Calculations on an O atom (bonded to 4 Zn; 3.27 Å from the defect) at an O vacancy (charge 0; the missing O was bonded to 1 In, 1 Ga and 2 Zn; nearest metals Zn at 1.8 Å, In at 1.9 Å, Zn at 1.9 Å, Ga at 2.5 Å and Zn at 3.4 Å) in amorphous oxide with a metal composition of In:Ga:Zn = 1:1:2 with DFT-r2SCAN (remark: not checked against measurements; a learned potential made the glass; with the core hole its sign may differ) yield an initial-state O 1s binding-energy shift (relative to its element's mean in the defect-free film) of -0.43 eV and an initial-state O 1s binding-energy shift (relative to the same atom without the defect) of -0.05 eV.
With DFT-r2SCAN, we obtain for an O atom (bonded to 4 In; to 4 In and 1 Ga without the defect; 2.66 Å from the defect) at an O vacancy (charge +2; the missing O was bonded to 4 In; nearest metals In at 1.8 Å, In at 2.3 Å, In at 2.5 Å, In at 2.8 Å and Ga at 3.5 Å) in amorphous In-Ga oxide (In:Ga = 2:1) (remark: not checked against measurements; a learned potential made the glass; includes a lasting rearrangement of the glass; without the cell's charged background, about 0.2 eV higher per unit of positive charge; with the core hole its sign may differ) an initial-state O 1s binding-energy shift (relative to its element's mean in the defect-free film) of 0.10 eV and an initial-state O 1s binding-energy shift (relative to the same atom without the defect) of 0.53 eV.
Calculations on an O atom (bonded to 3 In and 1 Zn; 4.00 Å from the defect) at an O vacancy holding two H (charge 0; as two H on metals; the missing O was bonded to 3 In and 1 Ga; nearest metals Ga at 1.8 Å, In at 2.3 Å, In at 2.4 Å, In at 2.5 Å and In at 3.6 Å) in amorphous oxide with a metal composition of In:Ga:Zn = 10:1:1 with DFT-r2SCAN (remark: not checked against measurements; a learned potential made the glass; includes a lasting rearrangement of the glass; with the core hole its sign may differ) yield an initial-state O 1s binding-energy shift (relative to its element's mean in the defect-free film) of -0.10 eV and an initial-state O 1s binding-energy shift (relative to the same atom without the defect) of -0.23 eV.
Calculations on an O atom (bonded to 1 In and 2 Ga; 3.59 Å from the defect) at an O vacancy with one H 2.1 Å away (charge -1; as H on metal; the missing O was bonded to 1 In and 2 Ga; the metals nearest to the vacant site are Ga at 1.6 Å, Ga at 1.6 Å, In at 2.3 Å, Ga at 3.5 Å and Ga at 3.8 Å) in amorphous In-Ga-Zn oxide (In:Ga:Zn = 2:3:1) with DFT-r2SCAN (remark: not checked against measurements; a learned potential made the glass; metals trap two of the electrons, and in HSE06 such forms are almost never as stable as charge +1; without the cell's charged background, about 0.2 eV higher per unit of positive charge; with the core hole its sign may differ) yield an initial-state O 1s binding-energy shift (relative to its element's mean in the defect-free film) of -0.24 eV and an initial-state O 1s binding-energy shift (relative to the same atom without the defect) of -0.01 eV.
With DFT-r2SCAN, we obtain for an O atom (bonded to 1 In and 3 Zn; 3.92 Å from the defect) at interstitial H (charge +1; as a hydroxyl; nearest metals Zn at 2.3 Å, Ga at 2.5 Å, Ga at 2.6 Å, In at 2.6 Å and In at 2.9 Å) in amorphous oxide with a metal composition of In:Ga:Zn = 2:1:3 (remark: not checked against measurements; a learned potential made the glass; without the cell's charged background, about 0.2 eV higher per unit of positive charge; with the core hole its sign may differ) an initial-state O 1s binding-energy shift (relative to its element's mean in the defect-free film) of -0.24 eV and an initial-state O 1s binding-energy shift (relative to the same atom without the defect) of 0.01 eV.
With DFT-r2SCAN, we obtain for an O atom (bonded to 4 Zn; 3.42 Å from the defect) at interstitial H (charge +1; as a hydroxyl; nearest metals Zn at 2.3 Å, Zn at 2.4 Å, Zn at 2.5 Å, In at 2.6 Å and Zn at 2.7 Å) in a-In-Zn-O (cation ratio In:Zn = 1:2) (remark: not checked against measurements; a learned potential made the glass; includes a lasting rearrangement of the glass; without the cell's charged background, about 0.2 eV higher per unit of positive charge; with the core hole its sign may differ) an initial-state O 1s binding-energy shift (relative to its element's mean in the defect-free film) of 0.35 eV and an initial-state O 1s binding-energy shift (relative to the same atom without the defect) of 0.05 eV.
Calculations on an O atom (bonded to 1 Ga and 2 Zn; to 2 Ga and 2 Zn without the defect; 2.65 Å from the defect) at an O vacancy (charge +2; the missing O was bonded to 3 Ga and 1 Zn; nearest metals Ga at 1.9 Å, Ga at 2.3 Å, Zn at 2.5 Å, Ga at 2.8 Å and Ga at 3.0 Å) in a-Ga-Zn-O (cation ratio Ga:Zn = 5:1) with DFT-r2SCAN (remark: not checked against measurements; a learned potential made the glass; includes a lasting rearrangement of the glass; without the cell's charged background, about 0.2 eV higher per unit of positive charge; with the core hole its sign may differ) yield an initial-state O 1s binding-energy shift (relative to its element's mean in the defect-free film) of -0.36 eV and an initial-state O 1s binding-energy shift (relative to the same atom without the defect) of -0.23 eV.
Calculations on an O atom (bonded to 4 Zn; 3.85 Å from the defect) at interstitial H (charge +1; as a hydroxyl; nearest metals Zn at 2.3 Å, In at 2.5 Å, In at 2.5 Å, In at 2.7 Å and In at 2.8 Å) in a-In-Zn-O (cation ratio In:Zn = 1:3) with DFT-r2SCAN (remark: not checked against measurements; a learned potential made the glass; without the cell's charged background, about 0.2 eV higher per unit of positive charge; with the core hole its sign may differ) yield an initial-state O 1s binding-energy shift (relative to its element's mean in the defect-free film) of 0.14 eV and an initial-state O 1s binding-energy shift (relative to the same atom without the defect) of -0.04 eV.
Calculations on an O atom (bonded to 3 Ga; 3.61 Å from the defect) at interstitial H (charge -1; as H on metal; nearest metals Ga at 1.6 Å, Ga at 2.3 Å, Ga at 2.4 Å, Ga at 2.9 Å and In at 3.2 Å) in a-In-Ga-O (cation ratio In:Ga = 1:5) with DFT-r2SCAN (remark: not checked against measurements; a learned potential made the glass; usually not the lowest form at this charge; without the cell's charged background, about 0.2 eV higher per unit of positive charge; with the core hole its sign may differ) yield an initial-state O 1s binding-energy shift (relative to its element's mean in the defect-free film) of 0.14 eV and an initial-state O 1s binding-energy shift (relative to the same atom without the defect) of -0.04 eV.
Calculations on an O atom (bonded to 1 In, 1 Ga and 1 Zn; 3.13 Å from the defect) at an O vacancy with one H 2.8 Å away (charge -1; as H on metal; the missing O was bonded to 2 Ga and 2 Zn; the metals nearest to the vacant site are Ga at 1.5 Å, Ga at 1.6 Å, Zn at 2.5 Å, Zn at 2.8 Å and Ga at 3.6 Å) in underdense amorphous InGaZnO4 of density 5.24 g/cm³ with DFT-r2SCAN (remark: not checked against measurements; a learned potential made the glass; metals trap two of the electrons, and in HSE06 such forms are almost never as stable as charge +1; without the cell's charged background, about 0.2 eV higher per unit of positive charge; with the core hole its sign may differ) yield an initial-state O 1s binding-energy shift (relative to its element's mean in the defect-free film) of -0.29 eV and an initial-state O 1s binding-energy shift (relative to the same atom without the defect) of -0.39 eV.
With DFT-r2SCAN, we obtain for an O atom (bonded to 3 In; 2.99 Å from the defect) at an O vacancy holding one H (charge +1; as H on metal; the missing O was bonded to 3 In; nearest metals In at 2.1 Å, In at 2.3 Å, In at 2.5 Å, In at 3.1 Å and In at 3.2 Å) in amorphous oxide with a metal composition of In:Ga:Zn = 4:1:1 (remark: not checked against measurements; a learned potential made the glass; without the cell's charged background, about 0.2 eV higher per unit of positive charge; with the core hole its sign may differ) an initial-state O 1s binding-energy shift (relative to its element's mean in the defect-free film) of -0.25 eV and an initial-state O 1s binding-energy shift (relative to the same atom without the defect) of 0.11 eV.
With DFT-r2SCAN, we obtain for an O atom (bonded to 1 In and 2 Ga; 3.42 Å from the defect) at interstitial H (charge +1; as a hydroxyl; nearest metals Ga at 2.3 Å, Ga at 2.4 Å, Ga at 2.7 Å, Ga at 3.0 Å and Ga at 3.0 Å) in amorphous oxide with a metal composition of In:Ga:Zn = 1:4:1 (remark: not checked against measurements; a learned potential made the glass; without the cell's charged background, about 0.2 eV higher per unit of positive charge; with the core hole its sign may differ) an initial-state O 1s binding-energy shift (relative to its element's mean in the defect-free film) of -0.42 eV and an initial-state O 1s binding-energy shift (relative to the same atom without the defect) of -0.01 eV.
Calculations on an O atom (bonded to 1 Ga and 2 Zn; 2.60 Å from the defect) at interstitial H (charge -1; as a hydroxyl; nearest metals Zn at 2.4 Å, Zn at 2.5 Å, Ga at 2.6 Å, Ga at 2.7 Å and Zn at 2.7 Å) in a-Ga-Zn-O (cation ratio Ga:Zn = 1:1) with DFT-r2SCAN (remark: not checked against measurements; a learned potential made the glass; metals trap two of the electrons; includes a lasting rearrangement of the glass; without the cell's charged background, about 0.2 eV higher per unit of positive charge; with the core hole its sign may differ) yield an initial-state O 1s binding-energy shift (relative to its element's mean in the defect-free film) of -0.71 eV and an initial-state O 1s binding-energy shift (relative to the same atom without the defect) of -0.75 eV.
With DFT-r2SCAN, we obtain for an O atom (bonded to 3 Ga; 3.17 Å from the defect) at an O vacancy (charge 0; the missing O was bonded to 3 Ga; nearest metals Ga at 1.6 Å, Ga at 1.8 Å, Ga at 2.1 Å, Ga at 3.1 Å and Ga at 3.3 Å) in Ga2O3 in the amorphous phase (remark: not checked against measurements; a learned potential made the glass; with the core hole its sign may differ) an initial-state O 1s binding-energy shift (relative to its element's mean in the defect-free film) of 0.18 eV and an initial-state O 1s binding-energy shift (relative to the same atom without the defect) of 0.04 eV.
With DFT-r2SCAN, we obtain for an O atom (bonded to 3 Ga and 1 Zn; to 2 Ga and 1 Zn without the defect; 3.07 Å from the defect) at an O vacancy holding one H (charge +1; as H on metal; the missing O was bonded to 2 Ga and 1 Zn; nearest metals Ga at 1.7 Å, Zn at 1.8 Å, Ga at 3.0 Å, Zn at 3.3 Å and Ga at 3.5 Å) in amorphous Ga-Zn oxide (Ga:Zn = 2:1) (remark: not checked against measurements; a learned potential made the glass; without the cell's charged background, about 0.2 eV higher per unit of positive charge; with the core hole its sign may differ) an initial-state O 1s binding-energy shift (relative to its element's mean in the defect-free film) of -0.19 eV and an initial-state O 1s binding-energy shift (relative to the same atom without the defect) of -0.05 eV.
With DFT-r2SCAN, we obtain for an O atom (bonded to 3 In; 2.99 Å from the defect) at an O vacancy (charge +2; the missing O was bonded to 4 In; nearest metals In at 2.3 Å, In at 2.4 Å, In at 2.6 Å, In at 2.7 Å and Ga at 3.3 Å) in amorphous oxide with a metal composition of In:Ga:Zn = 3:2:1 (remark: not checked against measurements; a learned potential made the glass; the structure isn't a minimum in HSE06; without the cell's charged background, about 0.2 eV higher per unit of positive charge; with the core hole its sign may differ) an initial-state O 1s binding-energy shift (relative to its element's mean in the defect-free film) of -0.12 eV and an initial-state O 1s binding-energy shift (relative to the same atom without the defect) of 0.20 eV.
With DFT-r2SCAN, we obtain for an O atom (bonded to 3 In and 1 Zn; 3.66 Å from the defect) at interstitial H (charge +1; as a hydroxyl; nearest metals In at 2.6 Å, In at 2.7 Å, In at 2.8 Å, In at 2.9 Å and In at 3.0 Å) in a-In-Zn-O (cation ratio In:Zn = 5:1) (remark: not checked against measurements; a learned potential made the glass; without the cell's charged background, about 0.2 eV higher per unit of positive charge; with the core hole its sign may differ) an initial-state O 1s binding-energy shift (relative to its element's mean in the defect-free film) of 0.18 eV and an initial-state O 1s binding-energy shift (relative to the same atom without the defect) of 0.04 eV.
With DFT-r2SCAN, we obtain for an O atom (bonded to 2 In and 2 Zn; 2.55 Å from the defect) (the higher in shift of 2 such) at an O vacancy with one H 3.0 Å away (charge -1; as H on metal; the missing O was bonded to 1 Ga and 2 Zn; the metals nearest to the vacant site are Ga at 1.6 Å, Zn at 1.7 Å, Zn at 2.0 Å, Zn at 3.0 Å and Zn at 3.2 Å) in amorphous oxide with a metal composition of In:Ga:Zn = 5:1:3 (remark: not checked against measurements; a learned potential made the glass; it may ionize in a larger cell; metals trap two of the electrons, and in HSE06 such forms are almost never as stable as charge +1; without the cell's charged background, about 0.2 eV higher per unit of positive charge; with the core hole its sign may differ) an initial-state O 1s binding-energy shift (relative to its element's mean in the defect-free film) of -0.27 eV and an initial-state O 1s binding-energy shift (relative to the same atom without the defect) of -0.61 eV.
With DFT-r2SCAN, we obtain for an O atom (bonded to 1 In and 2 Ga; 3.98 Å from the defect) at an O vacancy holding two H (charge +2; as one H on metal and a hydroxyl; the missing O was bonded to 3 In and 1 Ga; nearest metals In at 2.0 Å, In at 2.2 Å, Ga at 2.4 Å, In at 2.8 Å and In at 3.8 Å) in a-In-Ga-O (cation ratio In:Ga = 1:1) (remark: not checked against measurements; a learned potential made the glass; without the cell's charged background, about 0.2 eV higher per unit of positive charge; with the core hole its sign may differ) an initial-state O 1s binding-energy shift (relative to its element's mean in the defect-free film) of 0.52 eV and an initial-state O 1s binding-energy shift (relative to the same atom without the defect) of 0.22 eV.
Calculations on an O atom (bonded to 2 Ga and 1 Zn; 2.99 Å from the defect) at an O vacancy holding two H (charge 0; as two H on metals; the missing O was bonded to 2 Ga and 1 Zn; nearest metals Ga at 1.8 Å, Zn at 2.0 Å, Ga at 2.8 Å, Zn at 3.2 Å and Zn at 3.3 Å) in a-Ga-Zn-O (cation ratio Ga:Zn = 1:5) with DFT-r2SCAN (remark: not checked against measurements; a learned potential made the glass; includes a lasting rearrangement of the glass; with the core hole its sign may differ) yield an initial-state O 1s binding-energy shift (relative to its element's mean in the defect-free film) of 0.52 eV and an initial-state O 1s binding-energy shift (relative to the same atom without the defect) of 0.20 eV.
Calculations on an O atom (bonded to 1 In and 3 Zn; 3.74 Å from the defect) at interstitial H (charge +1; as a hydroxyl; nearest metals Zn at 2.4 Å, Zn at 2.4 Å, Zn at 2.5 Å, In at 2.7 Å and Zn at 2.7 Å) in a-In-Zn-O (cation ratio In:Zn = 1:5) with DFT-r2SCAN (remark: not checked against measurements; a learned potential made the glass; without the cell's charged background, about 0.2 eV higher per unit of positive charge; with the core hole its sign may differ) yield an initial-state O 1s binding-energy shift (relative to its element's mean in the defect-free film) of 0.01 eV and an initial-state O 1s binding-energy shift (relative to the same atom without the defect) of -0.06 eV.
With DFT-r2SCAN, we obtain for an O atom (bonded to 2 In, 1 Ga and 1 Zn; to 2 In and 1 Zn without the defect; 3.88 Å from the defect) at an O vacancy holding two H (charge +2; as one H on metal and a hydroxyl; the missing O was bonded to 1 In, 1 Ga and 1 Zn; nearest metals Zn at 1.9 Å, Ga at 2.1 Å, In at 2.9 Å, Ga at 3.3 Å and Ga at 3.3 Å) in amorphous oxide with a metal composition of In:Ga:Zn = 1:2:1 (remark: not checked against measurements; a learned potential made the glass; without the cell's charged background, about 0.2 eV higher per unit of positive charge; with the core hole its sign may differ) an initial-state O 1s binding-energy shift (relative to its element's mean in the defect-free film) of 0.40 eV and an initial-state O 1s binding-energy shift (relative to the same atom without the defect) of 1.25 eV.
Calculations on an O atom (bonded to 3 In; 2.96 Å from the defect) at an O vacancy holding one H (charge +1; as H on metal; the missing O was bonded to 3 In; nearest metals In at 1.7 Å, In at 2.0 Å, In at 3.3 Å, Zn at 3.5 Å and In at 3.6 Å) in amorphous In-Zn oxide (In:Zn = 2:1) with DFT-r2SCAN (remark: not checked against measurements; a learned potential made the glass; includes a lasting rearrangement of the glass; without the cell's charged background, about 0.2 eV higher per unit of positive charge; with the core hole its sign may differ) yield an initial-state O 1s binding-energy shift (relative to its element's mean in the defect-free film) of 0.34 eV and an initial-state O 1s binding-energy shift (relative to the same atom without the defect) of 0.23 eV.
Calculations on an O atom (bonded to 4 In; 3.06 Å from the defect) at interstitial H (charge -1; as H on metal; nearest metals In at 1.8 Å, Ga at 2.1 Å, In at 2.7 Å, In at 2.9 Å and In at 3.3 Å) in a-In-Ga-O (cation ratio In:Ga = 3:1) with DFT-r2SCAN (remark: not checked against measurements; a learned potential made the glass; usually not the lowest form at this charge; without the cell's charged background, about 0.2 eV higher per unit of positive charge; with the core hole its sign may differ) yield an initial-state O 1s binding-energy shift (relative to its element's mean in the defect-free film) of -0.43 eV and an initial-state O 1s binding-energy shift (relative to the same atom without the defect) of 0.01 eV.
Calculations on an O atom (of a hydroxyl; neighbours Ga at 1.93 Å (which has 4 O), Zn at 2.09 Å (4 O); H at 0.971 Å; 0.97 Å from the defect) at interstitial H (charge +1; as a hydroxyl; nearest metals Ga at 2.5 Å, Zn at 2.6 Å, In at 3.0 Å, Zn at 3.0 Å and Zn at 3.1 Å) in amorphous oxide with a metal composition of In:Ga:Zn = 1:3:6 with DFT-r2SCAN (remark: not checked against measurements; a learned potential made the glass; without the cell's charged background, about 0.2 eV higher per unit of positive charge; with the core hole its sign may differ) yield an initial-state O 1s binding-energy shift (relative to its element's mean in the defect-free film) of 1.41 eV and an initial-state O 1s binding-energy shift (relative to the same atom without the defect) of 1.72 eV.
Calculations on an O atom (bonded to 3 In; 2.85 Å from the defect) at interstitial H (charge -1; as a hydroxyl; nearest metals In at 2.5 Å, In at 2.6 Å, In at 2.7 Å, In at 2.8 Å and In at 2.9 Å) in In2O3 in the amorphous phase with DFT-r2SCAN (remark: not checked against measurements; a learned potential made the glass; it may ionize in a larger cell; metals trap two of the electrons, and in HSE06 such forms are almost never as stable as charge +1; includes a lasting rearrangement of the glass; without the cell's charged background, about 0.2 eV higher per unit of positive charge; with the core hole its sign may differ) yield an initial-state O 1s binding-energy shift (relative to its element's mean in the defect-free film) of -0.57 eV and an initial-state O 1s binding-energy shift (relative to the same atom without the defect) of 0.03 eV.
With DFT-r2SCAN, we obtain for an O atom (bonded to 1 In and 2 Zn; to 2 In and 2 Zn without the defect; 2.34 Å from the defect) at interstitial H (charge -1; as a hydroxyl; nearest metals Ga at 2.4 Å, Zn at 2.5 Å, In at 2.6 Å, Zn at 2.8 Å and Zn at 2.8 Å) in amorphous oxide with a metal composition of In:Ga:Zn = 1:3:2 (remark: not checked against measurements; a learned potential made the glass; metals trap two of the electrons, and in HSE06 such forms are almost never as stable as charge +1; without the cell's charged background, about 0.2 eV higher per unit of positive charge; with the core hole its sign may differ) an initial-state O 1s binding-energy shift (relative to its element's mean in the defect-free film) of -0.68 eV and an initial-state O 1s binding-energy shift (relative to the same atom without the defect) of -0.26 eV.
Calculations on an O atom (bonded to 1 In and 3 Zn; 3.09 Å from the defect) at interstitial H (charge -1; as H on metal; nearest metals Zn at 1.6 Å, In at 2.0 Å, Zn at 2.7 Å, Zn at 2.8 Å and Zn at 3.1 Å) in amorphous oxide with a metal composition of In:Ga:Zn = 4:2:3 with DFT-r2SCAN (remark: not checked against measurements; a learned potential made the glass; usually not the lowest form at this charge; includes a lasting rearrangement of the glass; without the cell's charged background, about 0.2 eV higher per unit of positive charge; with the core hole its sign may differ) yield an initial-state O 1s binding-energy shift (relative to its element's mean in the defect-free film) of 0.35 eV and an initial-state O 1s binding-energy shift (relative to the same atom without the defect) of -0.11 eV.
Calculations on an O atom (bonded to 1 In and 2 Ga; 3.51 Å from the defect) at an O vacancy holding one H (charge +1; as H on metal; the missing O was bonded to 1 In and 2 Ga; nearest metals Ga at 1.7 Å, In at 2.0 Å, Ga at 2.6 Å, Ga at 3.3 Å and In at 3.4 Å) in a-In-Ga-O (cation ratio In:Ga = 1:2) with DFT-r2SCAN (remark: not checked against measurements; a learned potential made the glass; without the cell's charged background, about 0.2 eV higher per unit of positive charge; with the core hole its sign may differ) yield an initial-state O 1s binding-energy shift (relative to its element's mean in the defect-free film) of 0.01 eV and an initial-state O 1s binding-energy shift (relative to the same atom without the defect) of -0.03 eV.
With DFT-r2SCAN, we obtain for an O atom (bonded to 1 Ga and 3 Zn; 2.65 Å from the defect) at an O vacancy holding one H (charge +1; as H on metal; the missing O was bonded to 1 Ga and 3 Zn; nearest metals Ga at 1.9 Å, Zn at 2.0 Å, Zn at 2.5 Å, Zn at 2.6 Å and Zn at 3.5 Å) in amorphous Ga-Zn oxide (Ga:Zn = 1:2) (remark: not checked against measurements; a learned potential made the glass; without the cell's charged background, about 0.2 eV higher per unit of positive charge; with the core hole its sign may differ) an initial-state O 1s binding-energy shift (relative to its element's mean in the defect-free film) of 0.55 eV and an initial-state O 1s binding-energy shift (relative to the same atom without the defect) of 0.05 eV.